With r²SCAN with HSE06's shift, we obtain for amorphous Hf61Y39 oxynitride with 22% N (remark: a learned potential made the glass) a calculated Tauc optical gap of 3.91 eV and a refractive index at a wavelength of 633 nm of 2.202.
Calculations on a-As36S32Se32 with r²SCAN+rVV10 (remark: a learned potential made the glass) yield a density (d) of 3.698 g/cm^3, a Young's modulus E of 14.2 GPa, a mean coordination number of 2.36, an average distance between bonded atoms of 2.343 Å and a formation energy relative to the pure elements of -0.0369 eV/atom.
With r²SCAN with HSE06's shift, we obtain for a-As5S17Te78 (remark: a learned potential made the glass) a refractive index at a wavelength of 1550 nm of 4.662.
With r²SCAN with HSE06's shift, we obtain for amorphous Sb27Te73 (remark: a learned potential made the glass) a refractive index at a wavelength of 1550 nm of 5.003.
Calculations on amorphous Sb41Te47S12 with DFT-r2SCAN (remark: a learned potential made the glass) yield a static relative permittivity ε_r of 39.0.
Calculations on a-Ti0.85Nb0.15O2.075 with r²SCAN+rVV10 (remark: a learned potential made the glass) yield a density (d) of 4.113 g/cm^3, a Young's modulus E of 123 GPa, a mean coordination of the cations of 5.69, an average distance between bonded atoms of 1.948 Å and a formation energy relative to the pure elements of -3.21 eV/atom.
With r²SCAN with HSE06's shift, we obtain for a-As30Ge11Si11Te48 (remark: a learned potential made the glass) a refractive index at a wavelength of 1550 nm of 3.824.
Calculations on a-Hf0.73Nb0.17La0.1O2.035 with r²SCAN with HSE06's shift (remark: a learned potential made the glass) yield a calculated Tauc optical gap of 4.50 eV and a refractive index at a wavelength of 633 nm of 2.111.
With DFT-r2SCAN, we obtain for a-Zr0.7Y0.21Hf0.09O1.895 (remark: a learned potential made the glass) a static relative permittivity ε_r of 23.2.
Calculations on a-Ge30S13Sb28Te29 with r²SCAN+rVV10 (remark: a learned potential made the glass) yield a density (d) of 5.366 g/cm^3, a Young's modulus E of 30.2 GPa, a mean coordination number of 2.95, an average distance between bonded atoms of 2.681 Å and a formation energy relative to the pure elements of 0.0167 eV/atom.
Calculations on a-La0.52Hf0.33Nb0.15O1.815 with r²SCAN with HSE06's shift (remark: a learned potential made the glass) yield a calculated Tauc optical gap of 4.69 eV and a refractive index at a wavelength of 633 nm of 2.080.
With a learned potential, we obtain for a-Sb23Se37Te40 a mass per unit volume of 5.494 g/cm^3, a number of atoms per unit volume of 30.55 atoms/nm³ and a mean coordination number of 2.626.